Relaxed structures from a DFT study of these cases:
- bis(ethylcyclopentadienyl)ruthenium adsorbed on a full inhibitor layer of phenylphosphonic acid (bound by PhPO3H2 + OH* → PC6H6O3* + H2O; 3.4 per nm²) on amorphous SiO2 with 4.1 OH per nm²
- the reaction [C6H5O3P]H* + Ru(EtCp)2 → [C6H5O3P]Ru(EtCp)* + EtCpH (Ru(EtCp)2 = bis(ethylcyclopentadienyl)ruthenium) at a full inhibitor layer of phenylphosphonic acid (bound by PhPO3H2 + OH* → PC6H6O3* + H2O; 3.4 per nm²) on amorphous SiO2 with 4.1 OH per nm²
- the reaction O-H* + Ru(EtCp)2 → O-Ru(EtCp)* + EtCpH (Ru(EtCp)2 = bis(ethylcyclopentadienyl)ruthenium) at a full inhibitor layer of phenylphosphonic acid (bound by PhPO3H2 + OH* → PC6H6O3* + H2O; 3.4 per nm²) on amorphous SiO2 with 4.1 OH per nm²
- bis(ethylcyclopentadienyl)ruthenium adsorbed on a full inhibitor layer of phenylphosphonic acid (bound by PhPO3H2 + OH* → PC6H6O3* + H2O; 3.4 per nm²), less one molecule per cell, on amorphous SiO2 with 4.1 OH per nm²
- the reaction O-H* + Ru(EtCp)2 → O-Ru(EtCp)* + EtCpH (Ru(EtCp)2 = bis(ethylcyclopentadienyl)ruthenium) at a full inhibitor layer of phenylphosphonic acid (bound by PhPO3H2 + OH* → PC6H6O3* + H2O; 3.4 per nm²), less one molecule per cell, on amorphous SiO2 with 4.1 OH per nm²
- the reaction [C6H5O3P]H* + Ru(EtCp)2 → [C6H5O3P]Ru(EtCp)* + EtCpH (Ru(EtCp)2 = bis(ethylcyclopentadienyl)ruthenium) at a full inhibitor layer of phenylphosphonic acid (bound by PhPO3H2 + OH* → PC6H6O3* + H2O; 3.4 per nm²), less one molecule per cell, on amorphous SiO2 with 4.1 OH per nm²

They can include metastable forms and reference structures, such as a clean host or a free molecule. Learned potentials proposed many of the starting structures, and made any amorphous part.

A slab (C44H55O70P5RuSi29), relaxed in r2SCAN+rVV10 with the first 34 atoms held:
204
Lattice="12.0481 0 0 -0.1842 12.0409 0 0 0 32.5" pbc="T T F"
H 6.495 8.504 6
H 1.397 2.37 6.221
H 5.891 4.253 6.189
H 11.44 11.547 6.236
O 0.269 11.591 6.618
O 0.771 2.226 6.933
O 8.161 3.645 7.092
H 10.633 4.226 7.212
Si 6.606 3.958 7.436
Si 6.571 8.685 7.449
Si 0.771 0.764 7.654
O 7.192 10.182 7.744
H 2.94 4.14 7.884
Si 9.444 3.98 8.027
O 5.941 2.668 8.148
O 7.549 7.546 8.092
O 5.076 8.57 8.086
O 2.237 0.405 8.21
O 6.488 5.182 8.481
O 9.145 0.083 8.704
O 11.695 0.874 8.784
O 9.067 5.368 8.81
O 3.884 10.753 8.875
O 9.703 2.679 8.951
Si 7.654 6.183 8.968
Si 7.948 10.878 9.001
Si 3.326 0.06 9.347
Si 10.2 1.178 9.301
Si 4.285 9.267 9.312
O 8.806 9.659 9.647
O 2.968 8.441 9.835
O 6.863 11.426 10.101
O 5.329 9.28 10.562
O 2.308 11.819 10.685
Si 2.996 4.301 9.328
O 3.004 5.893 9.488
O 4.472 1.16 9.662
Si 5.352 2.519 9.658
O 4.357 3.737 9.993
O 1.768 3.598 10.12
O 7.305 6.469 10.514
Si 2.849 7.033 10.591
O 6.521 2.645 10.783
O 10.324 1.079 10.905
Si 9.212 9.472 11.208
O 1.405 6.826 11.303
O 10.698 10.006 11.455
Si 1.276 3.326 11.642
O 11.714 3.258 11.552
O 4.131 7.048 11.6
O 9.042 3.155 11.728
O 9.022 7.961 11.732
Si 7.119 11.472 11.717
Si 10.445 2.341 11.933
Si 4.984 8.407 11.928
Si 7.599 2.463 11.976
Si 7.679 7.08 11.956
Si 1.98 0.314 12.113
O 7.883 0.878 12.087
O 8.214 10.372 12.092
O 1.968 1.946 12.183
O 0.284 11.878 12.316
O 6.422 7.96 12.516
O 1.682 4.591 12.596
Si 1.188 6.134 12.76
Si 11.417 10.634 12.756
O 5.929 11.209 12.794
O 4.004 9.284 12.872
H 4.067 3.404 12.989
O 7.983 5.901 13.003
O 0.335 9.429 13.239
O 2.712 11.641 13.246
O 10.738 1.779 13.41
O 11.741 6.117 13.394
O 7.104 2.889 13.462
H 5.539 5.258 13.644
O 1.944 7.203 13.742
O 10.338 11.229 13.834
Si 3.354 10.316 13.934
C 4.068 3.748 14.016
Si 1.154 8.528 14.303
O 9.434 4.173 14.38
C 4.891 4.799 14.38
Si 8.663 5.579 14.43
Si 5.904 11.382 14.422
Si 10.25 0.672 14.476
H 2.664 2.264 14.704
O 6.158 0.89 14.798
O 8.732 1.123 14.834
Si 7.35 1.98 14.791
O 9.697 6.775 14.838
Si 11.287 6.602 14.892
O 2.296 9.516 14.873
O 4.495 10.822 14.943
C 3.283 3.111 14.973
O 7.069 10.569 15.198
H 9.798 3.874 15.258
O 0.018 7.965 15.308
O 7.562 5.534 15.607
C 4.946 5.2 15.717
O 11.185 0.711 15.795
O 6.203 7.603 15.759
O 11.761 5.532 16.025
H 7.08 8.101 15.978
O 7.101 2.872 16.127
C 3.305 3.544 16.29
P 6.303 6.156 16.319
O 8.307 8.843 16.445
P 7.749 10.211 16.594
H 1.313 10.671 16.571
O 10.346 3.606 16.734
C 4.134 4.586 16.666
H 5.11 0.696 16.85
H 4.927 9.338 16.901
O 8.826 11.282 16.882
H 2.734 3.018 17.035
O 1.038 1.639 17.076
H 8.664 0.139 17.247
P 11.821 0.862 17.225
P 11.341 4.617 17.236
H 9.446 6.878 17.284
C 0.732 10.405 17.444
H 0.808 3.04 17.477
H 1.592 8.444 17.608
H 10.33 2.296 17.749
P 7.232 2.543 17.682
H 4.217 4.878 17.706
C 4.832 1.149 17.79
O 0.591 4.004 17.794
O 6.468 6.011 17.793
C 5.273 9.766 17.831
O 8.162 1.402 17.869
C 6.554 10.318 17.922
H 3.035 0.004 17.954
C 0.898 9.159 18.036
C 11.86 11.308 17.969
O 10.775 1.512 18.171
H 7.221 4.716 18.151
C 9.719 6.595 18.293
C 3.659 0.758 18.412
C 5.627 2.148 18.355
O 7.72 3.843 18.36
C 10.681 5.616 18.546
H 3.432 9.384 18.85
C 4.436 9.779 18.936
H 3.579 7.04 18.994
H 8.334 7.981 19.14
C 6.987 10.851 19.142
C 11.135 10.973 19.117
C 0.162 8.82 19.164
H 7.976 11.279 19.227
C 9.089 7.233 19.352
H 10.429 11.682 19.527
C 3.274 1.343 19.613
C 5.236 2.738 19.557
H 2.882 4.518 19.607
H 0.281 7.844 19.615
C 11.321 9.737 19.713
C 11.015 5.287 19.863
C 3.03 6.732 19.871
H 5.838 3.525 19.991
H 2.35 1.034 20.09
H 11.764 4.53 20.053
C 4.866 10.325 20.139
C 4.067 2.328 20.188
C 2.682 5.392 20.206
C 6.143 10.856 20.243
H 6.644 5.755 20.528
H 10.754 9.474 20.597
C 9.42 6.903 20.661
C 10.388 5.938 20.916
C 2.561 7.577 20.925
H 2.642 8.653 20.967
H 4.201 10.349 20.993
H 3.77 2.805 21.115
H 6.481 11.293 21.176
C 2.009 5.409 21.465
C 6.177 5.908 21.489
H 8.913 7.391 21.486
Ru 4.029 6.208 21.735
H 6.193 8.135 21.67
H 10.65 5.683 21.936
C 1.918 6.766 21.914
H 1.619 4.544 21.981
C 5.939 7.177 22.101
H 5.716 3.835 22.206
C 5.674 4.901 22.366
H 0.19 7.588 22.821
C 1.199 7.274 23.124
H 3.778 9.295 23.087
H 5.463 9.779 23.272
C 5.282 6.964 23.358
C 5.12 5.549 23.51
H 1.7 8.179 23.479
C 4.601 9.366 23.8
H 0.516 5.385 23.952
C 1.095 6.26 24.255
H 4.67 5.06 24.361
C 4.915 7.993 24.38
H 2.087 5.914 24.55
H 4.323 10.07 24.585
H 4.057 7.628 24.953
H 0.603 6.695 25.127
H 5.74 8.085 25.098

A slab (C44H55O70P5RuSi29), relaxed in r2SCAN+rVV10 with the first 34 atoms held:
204
Lattice="12.0481 0 0 -0.1842 12.0409 0 0 0 32.5" pbc="T T F"
H 6.495 8.504 6
H 1.397 2.37 6.221
H 5.891 4.253 6.189
H 11.44 11.547 6.236
O 0.269 11.591 6.618
O 0.771 2.226 6.933
O 8.161 3.645 7.092
H 10.633 4.226 7.212
Si 6.606 3.958 7.436
Si 6.571 8.685 7.449
Si 0.771 0.764 7.654
O 7.192 10.182 7.744
H 2.94 4.14 7.884
Si 9.444 3.98 8.027
O 5.941 2.668 8.148
O 7.549 7.546 8.092
O 5.076 8.57 8.086
O 2.237 0.405 8.21
O 6.488 5.182 8.481
O 9.145 0.083 8.704
O 11.695 0.874 8.784
O 9.067 5.368 8.81
O 3.884 10.753 8.875
O 9.703 2.679 8.951
Si 7.654 6.183 8.968
Si 7.948 10.878 9.001
Si 3.326 0.06 9.347
Si 10.2 1.178 9.301
Si 4.285 9.267 9.312
O 8.806 9.659 9.647
O 2.968 8.441 9.835
O 6.863 11.426 10.101
O 5.329 9.28 10.562
O 2.308 11.819 10.685
Si 2.995 4.304 9.327
O 3.01 5.896 9.488
O 4.473 1.159 9.663
Si 5.351 2.519 9.658
O 4.354 3.735 9.993
O 1.762 3.609 10.117
O 7.313 6.466 10.516
Si 2.848 7.034 10.593
O 6.52 2.646 10.784
O 10.328 1.085 10.905
Si 9.204 9.477 11.211
O 1.403 6.823 11.301
O 10.679 10.041 11.452
Si 1.27 3.334 11.638
O 11.708 3.269 11.551
O 4.13 7.049 11.603
O 9.04 3.16 11.738
O 9.032 7.964 11.732
Si 7.113 11.477 11.721
Si 10.445 2.346 11.935
Si 4.995 8.401 11.926
Si 7.599 2.46 11.975
Si 7.695 7.072 11.958
Si 1.982 0.322 12.109
O 7.899 0.878 12.071
O 8.188 10.359 12.098
O 1.962 1.952 12.17
O 0.291 11.877 12.327
O 6.43 7.944 12.517
O 1.679 4.592 12.598
Si 1.179 6.133 12.761
Si 11.416 10.637 12.757
O 5.927 11.254 12.815
H 4.069 3.376 12.931
O 4.036 9.297 12.868
O 8.017 5.894 13
O 0.312 9.407 13.212
O 2.734 11.661 13.231
O 10.743 1.784 13.412
O 11.734 6.116 13.399
O 7.091 2.866 13.464
H 5.473 5.264 13.636
O 1.935 7.201 13.742
Si 3.359 10.326 13.913
O 10.357 11.233 13.853
C 4.072 3.68 13.97
Si 1.14 8.53 14.29
O 9.385 4.134 14.432
C 4.857 4.749 14.364
Si 8.661 5.563 14.443
Si 5.882 11.403 14.446
Si 10.262 0.679 14.482
H 2.731 2.124 14.618
O 8.728 1.091 14.817
Si 7.366 1.976 14.797
O 2.287 9.525 14.815
O 6.16 0.899 14.867
C 3.326 2.979 14.914
Si 11.307 6.591 14.914
O 9.711 6.729 14.886
O 4.473 10.836 14.956
O 7.027 10.552 15.218
H 9.815 3.871 15.306
O 0.008 7.98 15.306
O 7.506 5.576 15.572
C 4.913 5.103 15.714
O 11.155 0.761 15.826
O 6.047 7.568 15.794
O 11.839 5.538 16.031
H 6.919 8.069 15.975
O 7.168 2.87 16.143
C 3.351 3.36 16.246
P 6.231 6.109 16.313
O 8.223 8.778 16.437
P 7.727 10.165 16.586
H 1.974 11.262 16.622
O 10.424 3.588 16.699
C 4.145 4.419 16.653
O 8.865 11.208 16.81
H 2.797 2.792 16.973
H 8.738 0.064 17.126
H 5.191 0.826 17.075
P 11.872 0.759 17.226
O 1.032 1.626 17.157
P 11.391 4.594 17.224
H 4.986 9.226 17.167
H 9.246 6.594 17.288
H 2.707 9.004 17.287
C 1.345 10.653 17.259
H 0.828 3.026 17.513
P 7.444 2.641 17.686
H 4.222 4.676 17.702
C 1.768 9.393 17.659
C 0.111 11.143 17.681
O 8.436 1.526 17.838
O 0.649 4.007 17.802
O 6.431 5.955 17.783
C 6.636 10.333 17.996
C 5.042 1.27 18.051
H 9.946 1.531 18.069
H 7.325 4.804 18.113
C 5.392 9.698 18.052
O 10.857 1.178 18.315
O 7.94 3.978 18.264
C 9.632 6.453 18.289
H 3.255 0.156 18.444
C 5.928 2.24 18.527
C 10.732 5.626 18.528
C 0.986 8.632 18.515
C 11.369 10.369 18.536
C 3.949 0.898 18.817
H 1.318 7.649 18.829
H 10.417 10.751 18.88
C 11.814 9.127 18.961
H 8.133 7.715 19.137
H 8.12 11.407 19.136
C 7.154 10.922 19.157
C 9.001 7.101 19.341
H 3.739 9.146 19.296
C 4.694 9.649 19.25
H 11.207 8.539 19.634
C 5.702 2.834 19.773
C 11.221 5.493 19.83
H 0.421 2.601 19.899
H 0.026 4.856 20.019
C 3.731 1.483 20.059
H 6.386 3.584 20.146
C 6.436 10.895 20.343
C 5.21 10.249 20.393
H 8.675 1.09 20.468
C 4.604 2.454 20.533
H 0.101 0.036 20.627
H 9.033 3.737 20.589
C 9.475 6.943 20.639
H 2.874 1.19 20.652
C 0.465 2.225 20.908
C 10.597 6.156 20.879
H 6.837 11.383 21.223
C 0.298 0.861 21.294
H 4.647 10.216 21.318
C 8.822 1.656 21.374
C 9.019 3.067 21.435
H 4.429 2.918 21.496
H 8.976 7.443 21.461
H 10.977 6.033 21.886
C 0.707 2.987 22.091
H 0.889 4.051 22.137
Ru 10.787 2.059 22.222
C 0.437 0.787 22.715
C 8.875 1.144 22.707
C 9.191 3.423 22.807
H 8.773 0.107 22.991
C 0.684 2.105 23.219
H 9.349 4.421 23.188
H 0.182 11.932 23.314
C 9.105 2.237 23.605
H 3.02 3.168 24.243
C 0.997 2.482 24.63
H 2.919 1.474 24.721
H 0.596 3.48 24.833
C 2.503 2.468 24.902
C 9.172 2.178 25.099
H 10.531 0.5 25.205
H 0.491 1.796 25.315
H 8.837 0.054 25.402
H 9.872 2.944 25.447
H 8.193 2.452 25.511
C 9.581 0.815 25.642
H 2.723 2.747 25.934
H 9.688 0.841 26.727

A slab (C44H55O70P5RuSi29), relaxed in r2SCAN+rVV10 with the first 34 atoms held:
204
Lattice="12.0481 0 0 -0.1842 12.0409 0 0 0 32.5" pbc="T T F"
H 6.495 8.504 6
H 1.397 2.37 6.221
H 5.891 4.253 6.189
H 11.44 11.547 6.236
O 0.269 11.591 6.618
O 0.771 2.226 6.933
O 8.161 3.645 7.092
H 10.633 4.226 7.212
Si 6.606 3.958 7.436
Si 6.571 8.685 7.449
Si 0.771 0.764 7.654
O 7.192 10.182 7.744
H 2.94 4.14 7.884
Si 9.444 3.98 8.027
O 5.941 2.668 8.148
O 7.549 7.546 8.092
O 5.076 8.57 8.086
O 2.237 0.405 8.21
O 6.488 5.182 8.481
O 9.145 0.083 8.704
O 11.695 0.874 8.784
O 9.067 5.368 8.81
O 3.884 10.753 8.875
O 9.703 2.679 8.951
Si 7.654 6.183 8.968
Si 7.948 10.878 9.001
Si 3.326 0.06 9.347
Si 10.2 1.178 9.301
Si 4.285 9.267 9.312
O 8.806 9.659 9.647
O 2.968 8.441 9.835
O 6.863 11.426 10.101
O 5.329 9.28 10.562
O 2.308 11.819 10.685
Si 2.996 4.305 9.327
O 3.014 5.897 9.487
O 4.474 1.159 9.663
Si 5.35 2.518 9.658
O 4.354 3.734 9.994
O 1.762 3.612 10.117
O 7.316 6.464 10.517
Si 2.849 7.034 10.592
O 6.519 2.646 10.784
O 10.328 1.085 10.905
Si 9.204 9.478 11.211
O 1.404 6.821 11.299
O 11.707 3.271 11.548
O 10.679 10.044 11.45
Si 1.27 3.336 11.638
O 4.13 7.049 11.604
O 9.039 3.162 11.739
O 9.033 7.964 11.733
Si 7.113 11.477 11.722
Si 10.444 2.348 11.932
Si 4.996 8.401 11.926
Si 7.598 2.46 11.975
Si 7.697 7.071 11.959
Si 1.983 0.323 12.109
O 7.899 0.878 12.07
O 8.188 10.358 12.098
O 1.961 1.953 12.169
O 0.293 11.877 12.331
O 6.431 7.944 12.516
O 1.677 4.593 12.6
Si 1.178 6.135 12.76
Si 11.415 10.638 12.757
O 5.93 11.254 12.819
H 4.071 3.39 12.932
O 4.039 9.298 12.868
O 8.019 5.897 13.004
O 0.306 9.406 13.213
O 2.739 11.665 13.23
O 10.742 1.787 13.409
O 11.732 6.121 13.396
O 7.089 2.866 13.463
H 5.464 5.285 13.639
O 1.934 7.202 13.74
Si 3.361 10.327 13.911
O 10.355 11.235 13.852
C 4.076 3.69 13.973
Si 1.139 8.531 14.289
O 9.38 4.134 14.441
C 4.854 4.763 14.367
Si 8.66 5.565 14.449
Si 10.261 0.682 14.479
Si 5.883 11.404 14.45
H 2.75 2.121 14.62
O 8.728 1.095 14.817
Si 7.365 1.978 14.797
O 2.284 9.529 14.809
O 6.16 0.9 14.87
C 3.339 2.98 14.917
Si 11.309 6.592 14.913
O 9.713 6.728 14.892
O 4.473 10.835 14.957
O 7.025 10.556 15.228
H 9.812 3.873 15.313
O 0.011 7.98 15.308
O 7.505 5.583 15.576
C 4.913 5.113 15.718
O 11.161 0.768 15.818
O 6.05 7.578 15.79
O 11.847 5.534 16.023
H 6.923 8.076 15.965
O 7.165 2.873 16.142
C 3.365 3.357 16.25
P 6.231 6.12 16.317
O 8.238 8.781 16.43
P 7.743 10.168 16.587
H 2.016 11.302 16.634
O 10.429 3.592 16.712
C 4.152 4.421 16.657
O 8.88 11.213 16.799
H 2.818 2.782 16.977
H 8.751 0.067 17.12
H 5.207 0.791 17.11
P 11.882 0.754 17.215
O 1.036 1.629 17.154
P 11.404 4.596 17.223
H 5.009 9.237 17.195
H 9.214 6.543 17.323
H 2.777 9.051 17.29
C 1.386 10.674 17.252
H 0.84 3.024 17.503
C 1.824 9.417 17.646
P 7.445 2.642 17.685
H 4.229 4.677 17.707
C 0.136 11.139 17.655
O 8.438 1.529 17.835
O 0.666 4.008 17.792
O 6.432 5.97 17.786
C 6.67 10.336 18.012
C 5.05 1.259 18.074
H 9.962 1.528 18.066
H 7.326 4.804 18.114
C 5.423 9.709 18.078
O 10.862 1.15 18.309
O 7.94 3.981 18.261
C 9.635 6.432 18.313
H 3.266 0.148 18.483
C 5.929 2.245 18.531
C 10.761 5.634 18.531
C 1.037 8.632 18.474
C 11.39 10.339 18.483
C 3.953 0.902 18.842
H 1.379 7.65 18.782
H 10.425 10.699 18.813
C 11.847 9.099 18.899
H 8.171 11.402 19.14
H 8.133 7.674 19.185
C 7.202 10.922 19.167
H 3.77 9.176 19.333
C 4.732 9.668 19.281
C 9.021 7.083 19.373
H 11.235 8.491 19.55
C 5.693 2.866 19.763
C 11.295 5.538 19.819
H 0.378 2.606 19.871
H 0.122 4.926 19.989
C 3.723 1.518 20.067
H 6.374 3.625 20.124
C 5.261 10.264 20.418
C 6.493 10.898 20.36
H 8.627 1.186 20.462
C 4.59 2.502 20.523
H 0.001 0.047 20.605
H 9.075 3.826 20.565
H 2.861 1.237 20.659
C 9.539 6.958 20.658
C 0.43 2.227 20.879
C 10.687 6.203 20.876
H 6.905 11.382 21.237
C 0.233 0.866 21.269
H 4.706 10.239 21.348
C 8.79 1.756 21.364
C 9.03 3.163 21.415
H 4.408 2.989 21.474
H 9.053 7.46 21.487
H 11.102 6.111 21.873
C 0.698 2.985 22.061
H 0.892 4.048 22.108
Ru 10.764 2.105 22.204
C 0.38 0.791 22.69
C 8.831 1.251 22.702
C 9.22 3.521 22.786
H 8.708 0.218 22.993
C 0.663 2.104 23.192
H 9.427 4.514 23.159
H 0.096 11.94 23.293
C 9.097 2.343 23.594
H 3.034 3.095 24.199
C 0.993 2.475 24.601
H 2.883 1.407 24.681
H 0.624 3.485 24.805
C 2.5 2.413 24.863
C 9.165 2.295 25.088
H 10.481 0.583 25.213
H 0.469 1.806 25.29
H 8.775 0.183 25.414
H 9.886 3.046 25.428
H 8.194 2.599 25.5
C 9.539 0.927 25.645
H 2.739 2.687 25.892
H 9.645 0.962 26.73

A slab (C30H37O70P5Si29), relaxed in r2SCAN+rVV10 with the first 34 atoms held:
171
Lattice="12.0481 0 0 -0.1842 12.0409 0 0 0 30" pbc="T T F"
H 6.495 8.504 6
H 1.397 2.37 6.221
H 5.891 4.253 6.189
H 11.44 11.547 6.236
O 0.269 11.591 6.618
O 0.771 2.226 6.933
O 8.161 3.645 7.092
H 10.633 4.226 7.212
Si 6.606 3.958 7.436
Si 6.571 8.685 7.449
Si 0.771 0.764 7.654
O 7.192 10.182 7.744
H 2.94 4.14 7.884
Si 9.444 3.98 8.027
O 5.941 2.668 8.148
O 7.549 7.546 8.092
O 5.076 8.57 8.086
O 2.237 0.405 8.21
O 6.488 5.182 8.481
O 9.145 0.083 8.704
O 11.695 0.874 8.784
O 9.067 5.368 8.81
O 3.884 10.753 8.875
O 9.703 2.679 8.951
Si 7.654 6.183 8.968
Si 7.948 10.878 9.001
Si 3.326 0.06 9.346
Si 10.2 1.178 9.301
Si 4.285 9.267 9.312
O 8.806 9.659 9.647
O 2.968 8.441 9.835
O 6.863 11.426 10.101
O 5.329 9.28 10.562
O 2.308 11.819 10.685
Si 3 4.306 9.329
O 3.009 5.897 9.497
O 4.472 1.161 9.663
Si 5.353 2.518 9.657
O 4.361 3.737 9.993
O 1.77 3.605 10.117
O 7.329 6.445 10.525
Si 2.846 7.036 10.6
O 6.531 2.641 10.775
O 10.346 1.098 10.904
Si 9.187 9.476 11.218
O 1.405 6.819 11.317
O 10.656 10.053 11.471
Si 1.284 3.337 11.642
O 11.719 3.29 11.56
O 4.126 7.056 11.612
O 9.051 3.173 11.746
O 9.036 7.958 11.734
Si 7.106 11.487 11.719
Si 10.458 2.359 11.931
Si 4.995 8.407 11.929
O 7.937 0.875 12.041
Si 7.613 2.453 11.961
Si 7.697 7.068 11.965
Si 1.979 0.319 12.106
O 8.158 10.346 12.105
O 1.956 1.947 12.17
O 0.29 11.868 12.319
O 6.442 7.965 12.488
O 1.715 4.588 12.601
Si 1.201 6.122 12.779
Si 11.419 10.633 12.766
O 5.899 11.326 12.801
O 4.044 9.311 12.873
H 4.162 3.115 12.95
O 7.995 5.917 13.046
O 0.303 9.392 13.214
O 2.724 11.662 13.232
O 10.753 1.798 13.411
O 7.083 2.839 13.444
O 11.766 6.068 13.445
H 5.522 5.082 13.529
O 1.946 7.204 13.752
Si 3.353 10.331 13.917
O 10.392 11.245 13.886
C 4.113 3.524 13.952
C 4.872 4.638 14.273
Si 1.142 8.528 14.296
Si 5.86 11.431 14.438
Si 10.266 0.694 14.479
O 9.276 4.132 14.516
Si 8.595 5.596 14.513
H 2.753 2.027 14.683
O 8.722 1.076 14.78
Si 7.37 1.974 14.786
O 2.276 9.535 14.819
O 6.16 0.909 14.918
C 3.318 2.92 14.921
Si 11.319 6.575 14.94
O 9.729 6.69 14.916
O 4.457 10.86 14.959
O 7.007 10.528 15.13
O 5.904 7.587 15.253
O 0.017 7.969 15.317
H 6.752 8.092 15.336
H 9.706 3.917 15.381
C 4.844 5.142 15.574
O 7.449 5.682 15.651
O 11.124 0.873 15.846
O 7.24 2.891 16.129
O 11.841 5.543 16.097
O 8.247 8.641 16.1
C 3.249 3.453 16.199
P 6.066 6.29 16.152
P 7.791 10.007 16.404
C 4.001 4.571 16.523
O 8.942 11.044 16.627
H 2.008 11.554 16.69
H 2.642 2.971 16.947
O 10.271 3.808 16.938
H 8.561 11.913 16.944
H 5.107 9.036 17.079
P 11.762 0.831 17.283
O 0.859 1.782 17.348
H 9.087 6.603 17.332
H 2.893 9.345 17.302
C 1.401 10.868 17.27
P 11.35 4.767 17.378
H 3.985 4.978 17.525
P 7.428 2.48 17.65
O 6.044 6.484 17.607
C 1.908 9.631 17.639
O 8.2 1.189 17.694
H 0.686 3.1 17.72
C 0.115 11.238 17.662
H 5.49 0.349 17.773
H 9.034 3.832 17.847
C 6.79 10.102 17.889
O 0.543 4.118 17.998
C 5.544 9.478 17.965
H 9.698 1.255 18.059
O 10.661 1.142 18.329
C 5.11 1.189 18.343
O 8.15 3.667 18.323
C 9.505 6.573 18.329
C 1.147 8.764 18.41
C 11.403 10.364 18.443
C 5.859 2.364 18.455
C 10.677 5.865 18.61
H 1.544 7.793 18.691
C -0.128 9.136 18.819
H 10.415 10.653 18.768
H 3.295 0.188 18.884
C 3.88 1.095 18.974
H 8.327 11.112 19.02
H 7.902 7.74 19.114
C 7.361 10.63 19.054
C 5.379 3.44 19.205
H 3.934 8.879 19.245
C 4.887 9.387 19.184
H 5.953 4.357 19.266
C 8.831 7.235 19.345
H 11.328 8.471 19.43
C 3.396 2.169 19.715
C 4.146 3.332 19.835
C 11.18 5.839 19.915
H 0.029 5.274 20.132
H 2.425 2.097 20.191
C 5.453 9.925 20.332
C 6.69 10.553 20.265
H 3.765 4.169 20.408
C 9.332 7.205 20.642
C 10.508 6.516 20.924
H 7.138 10.982 21.153
H 4.931 9.852 21.278
H 8.8 7.716 21.437
H 10.897 6.494 21.935
